Q: What does HSE06 give for a-ZrO₂/a-Al₂O₃ interface with a nearby oxygen vacancy (d = 3.0 Å from interface 1 into a-Al₂O₃, local coordination 3 × Al) (remark: one site in one model)?
A: The total spin magnetization in charge state 0 is 0.00 Bohr magnetons and the minimum aluminum–aluminum separation across the vacancy in the 0 charge state is 2.90 angstrom.

Task: estimate the r2SCAN with semicore states result for the 96 O atoms in low-density a-InGaZnO₄ (ρ = 4.75 g/cm³) (non-defective cell, melt-quench realization 5) (remark: such values missed their lab check; a learned potential made the glass).
Answer: overall mean magnitude of the ¹⁷O NMR quadrupolar coupling C_Q 3.96 MHz, mean absolute ¹⁷O quadrupolar coupling constant C_Q over the 66 sites coordinated by 3 metal atoms 4.65 MHz and mean absolute ¹⁷O quadrupolar coupling constant C_Q over the 30 sites coordinated by 4 metal atoms 2.43 MHz